Simulation summary

baddeleyite-type HfO2, tungsten–calcium defect pair (W(Hf)–Ca(Hf)), charge -1, spin 1/2, about C1 symmetry, nucleus: Hf with 7 O at 2.03 to 2.33 Å, 3.4 Å from the atom with the most spin by HSE06 → Voronoi atomic spin population ρ 0.008 electrons, d-orbital spin population in the atom's PAW sphere 0.007 electrons